Simulation summary

DFT (PBE) predicts that Sn2GeSiC2N8 in Pm, No. 6 (remark: doubtful) has a hole mass (harmonic mean over directions) of 2.461 m_e.
rev-vdW-DF2 predicts that a sheet of PbSnO2 in P4mm (2 layers) has a hole mass (harmonic mean over directions) of 4.499 m_e.
DFT (PBEsol) predicts that Li2GaAlO4 in C2/m (remark: doubtful) has a hole mass (harmonic mean over directions) of 1.150 m_e.
r2SCAN+D3(BJ) predicts that a sheet of ThTe3 in P21/m (1 layer) has a hole mass (harmonic mean over directions) of 0.534 m_e.
WC predicts that Sc4AlGaN6 in Cmmm, No. 65 (remark: doubtful: the gap is so narrow that the bands may be inverted) has a hole mass (harmonic mean over directions) of 0.335 m_e.
DFT-LDA gives Pb2TiSnO6 in Amm2 (remark: doubtful) a hole mass (harmonic mean over directions) of 0.665 m_e.
DFT (PBE) gives ScAl3O6 in R3, No. 146 (remark: doubtful) a hole mass (harmonic mean over directions) of 1.035 m_e.
r2SCAN meta-GGA gives Mg3Zn2O5 in C2/m, No. 12 (remark: doubtful) a hole mass (harmonic mean over directions) of 1.496 m_e.
DFT (PBE) gives SnGeSi2O8 in P1, No. 1 (remark: doubtful) a hole mass (harmonic mean over directions) of 6.009 m_e.
r2SCAN+D4 predicts that Na3I2Br in P-6m2 has a hole mass (harmonic mean over directions) of 0.883 m_e.
DFT (PBEsol) predicts that SnGe2SiO8 in Imm2, No. 44 has a hole mass (harmonic mean over directions) of 1.311 m_e, a shear modulus (Hill average) of 123.0 GPa, a Young's modulus (Hill average) of 313.0 GPa, a Poisson's ratio (Hill average) of 0.273, a longitudinal speed of sound in a polycrystal of 8.111 km/s and a transverse speed of sound in a polycrystal of 4.533 km/s.
DFT (PBE) predicts that Na3Ta2SbO9 in P-3m1 (remark: doubtful) has a hole mass (harmonic mean over directions) of 1.505 m_e.